[r2SCAN+rVV10] Ag1 Al4 Ni3 (P4/mmm), Co substitutional on Ni (site 1 of 2), 1 in 12: density of electronic states g(E) within roughly 0.4 eV on either side of the Fermi level = 0.384 states/eV per atom
[DFT-HSE06] SnSi3 (P3m1), neutral Si vacancy (site 4 of 9), 36-atom cell, Si-rich (remark: doubtful: it includes the strain energy of another functional's geometry): formation energy = 3.97 eV
[DFT-r2SCAN] Fe2 Nb1 Ti3(110) surface (P4/mmm), 6.2 Å film: nearest-neighbor distance averaged over all atoms = 2.502 angstrom, slab thickness between the outermost nuclei = 4.293 angstrom, shortest interatomic distance = 2.361 angstrom
[DFT-r2SCAN] Ba5 Ca2 Sr3 Zn2 (Imm2): formation energy = -0.05 eV/atom
[DFT-HSE06] Au1 Pt3 Si4 Sr2 (P-4m2), neutral Pt-on-Au antisite defect, 40-atom cell, from the pure elements (remark: doubtful: it includes the strain energy of another functional's geometry): formation energy = -1.40 eV
[DFT-r2SCAN] Ti3NbCo8 (Cm): density of electronic states g(E) within roughly 0.4 eV on either side of the Fermi level = 1.335 states/eV per atom
[DFT-PBEsol] Al2 Co1 Ti1, thin film exposing the (11-20) face, about 8 Å thick (on the ordered crystal's own axes), with Ge for the outermost Al: density of electronic states g(E) within roughly 0.2 eV on either side of the Fermi level = 1.041 states/eV per atom, spin polarization near the Fermi level = -22.83 %, largest local magnetic moment (spin contribution) = 1.177 μB
[DFT-PBEsol] Cu1 Pt2 (P63/mmc): density of electronic states g(E) within roughly 0.2 eV on either side of the Fermi level = 0.930 states/eV per atom
[SG4] Ca1 Ga1 Ge1 Rh2 (I4mm): calculated energy gap = 0.00 eV
[DFT-PBEsol] Pd1 V1 (Pnma): formation energy = -0.18 eV/atom
[DFT-r2SCAN] Al2 Ca1 Pt1(11-20) surface (R3m), 10.8 Å film: electron work function = 3.95 eV
[DFT-HSE06] F1 N1 Sr2(001) surface (Fd-3m), 7.9 Å film: nearest-neighbor distance averaged over all atoms = 2.546 angstrom, slab thickness between the outermost nuclei = 5.414 angstrom, shortest interatomic distance = 2.485 angstrom
[DFT-r2SCAN] Se4 V1 Zr1 (P21): density of electronic states g(E) within roughly 0.4 eV on either side of the Fermi level = 0.285 states/eV per atom, spin polarization near the Fermi level = 62.38 %, largest local magnetic moment (spin contribution) = 1.497 μB
[WC] K1 Se1 (P-62m): calculated maximum bandgap in the neighbourhood of the Fermi energy = 0.659 eV, calculated gap between the highest occupied and lowest unoccupied levels = 0.659 eV
[GW (G₀W₀@r2SCAN)] CuNbO3 (P-1), Zn substituting for Cu, 1 in 6: calculated maximum bandgap in the neighbourhood of the Fermi energy = 0.934 eV, calculated gap between the highest occupied and lowest unoccupied levels = 0.934 eV; vs experiment: undoped CuNbO3 (monoclinic, C2/m): band gap 2.0 eV
[DFT-r2SCAN] half-Heusler LiMgBi (F-43m): atomic volume = 26.1 Å^3/atom